Simulation summary

At the PBE level, a (0001)-oriented slab of silica (about 7 Å thick) shows an ionization potential (IP) of 8.49 eV.